We ran r2SCAN+rVV10 on tetragonal Hg<sub>8</sub>Cd<sub>23</sub>ReTe<sub>32</sub> [P-42m] and found that its ΔH<sub>f</sub> is -0.35 eV per atom.
We ran r2SCAN on Ba16LaAg8Sc7O32 [I4/mmm] and found that its ΔH<sub>f</sub> is -2.68 eV per atom.
We ran r2SCAN on monoclinic PbMg<sub>7</sub>Zn<sub>56</sub>O<sub>64</sub> [Cm] and found that its ΔH<sub>f</sub> is -1.76 eV per atom.
When orthorhombic La<sub>4</sub>Ga<sub>6</sub>O<sub>15</sub> [Ima2] is calculated with r2SCAN, the ΔH<sub>f</sub> is -2.78 eV per atom.
When Ga2Si2O7 [P21/c] is calculated with r2SCAN+rVV10, the ΔH<sub>f</sub> is -2.60 eV per atom.
We ran r2SCAN+rVV10 on monoclinic MnCr<sub>2</sub>O<sub>8</sub> [C2/m] and found that its ΔH<sub>f</sub> is -1.77 eV per atom.
When rhombohedral KPO<sub>2</sub>NH [R-3] is calculated with r2SCAN, the ΔH<sub>f</sub> is -1.69 eV per atom.
We ran r2SCAN+rVV10 on hexagonal Sc<sub>2</sub>CBi [P6<sub>3</sub>/mmc] and found that its ΔH<sub>f</sub> is -0.81 eV per atom.
When tetragonal LiPd<sub>4</sub>Au<sub>4</sub> [I4/mmm] is calculated with r2SCAN, the ΔH<sub>f</sub> is -0.23 eV per atom.
When CdZn2Te3 [Imm2] is calculated with r2SCAN, the ΔH<sub>f</sub> is -0.56 eV per atom.
When tetragonal Cu<sub>3</sub>TiS<sub>4</sub> [I-42m] is calculated with r2SCAN+rVV10, the ΔH<sub>f</sub> is -0.73 eV per atom.
We ran r2SCAN on monoclinic CaBi<sub>2</sub>O<sub>4</sub> [C2/m] and found that its ΔH<sub>f</sub> is -1.85 eV per atom.